DFT results

Q: What does r²SCAN give for the Ia-3 phase of In2O3 with selenium incorporated at 1.04% of its oxygen sites (4.8×10²⁰ dopants per cm³) (periodic array of neutral dopants, at the undoped r2SCAN lattice, no spin-orbit coupling) (remark: not checked against measurements)?
A: The calculated centroid of the second-lowest in-gap impurity band, measured from the valence band maximum is 0.67 eV, the calculated bottom of the second-lowest impurity band in the gap above the valence band edge is 0.65 eV, the calculated top of the second-lowest impurity band in the gap above the valence band edge is 0.68 eV, the fraction of states filled in the second-lowest impurity band in the band gap is 100 %, the percentage of the second-lowest gap impurity band residing on the Se atom is 29 % and the percentage of the second-lowest in-gap impurity band on the neighbors of Se is 7 %.

Task: estimate the r2SCAN on r2SCAN+rVV10 geometries result for Ru-doped 2H-MoS2 (P63/mmc) with 4.17% of Mo sites substituted (7.7×10²⁰ cm⁻³) (bulk layered crystal, periodic array of neutral dopants, at the undoped r2SCAN+rVV10 lattice, site symmetry mm2, no spin-orbit coupling) (remark: not checked against measurements; another form is close in energy, and other methods may prefer it; the valence band edge is ill-defined).
Answer: calculated centroid of the second-lowest in-gap impurity band, measured from the valence band maximum 0.89 eV, calculated bottom of the second-lowest impurity band in the gap above the valence band edge 0.73 eV, calculated top of the second-lowest impurity band in the gap above the valence band edge 0.97 eV, fraction of states filled in the second-lowest impurity band in the band gap 0.0 %, percentage of the second-lowest gap impurity band residing on the Ru atom 25 % and percentage of the second-lowest in-gap impurity band on the neighbors of Ru 13 %

Q: What does TASK on r2SCAN geometries give for Sb-substituted GaN (P63mc, N-site dopant fraction 2.78%, dopant concentration 1.2×10²¹ cm⁻³) (periodic array of neutral dopants, at the undoped r2SCAN lattice, no spin-orbit coupling) (remark: not checked against measurements)?
A: The calculated centroid of the second-lowest in-gap impurity band, measured from the valence band maximum is 1.16 eV, the calculated bottom of the second-lowest impurity band in the gap above the valence band edge is 1.02 eV, the calculated top of the second-lowest impurity band in the gap above the valence band edge is 1.36 eV, the fraction of states filled in the second-lowest impurity band in the band gap is 100 %, the percentage of the second-lowest gap impurity band residing on the Sb atom is 37 % and the percentage of the second-lowest in-gap impurity band on the neighbors of Sb is 17 %.

Task: estimate the r²SCAN result for Ti-doped 4H-SiC (P6₃mc, 1.3×10²¹ cm⁻³, 2.78% of C sites substituted) (periodic array of neutral dopants, site beside 4 Si (quasi-cubic), at the undoped r2SCAN lattice, site symmetry m, no spin-orbit coupling) (remark: not checked against measurements).
Answer: calculated centroid of the second-lowest in-gap impurity band, measured from the valence band maximum 1.30 eV, calculated bottom of the second-lowest impurity band in the gap above the valence band edge 1.19 eV, calculated top of the second-lowest impurity band in the gap above the valence band edge 1.41 eV, fraction of states filled in the second-lowest impurity band in the band gap 100 %, percentage of the second-lowest gap impurity band residing on the Ti atom 47 % and percentage of the second-lowest in-gap impurity band on the neighbors of Ti 22 %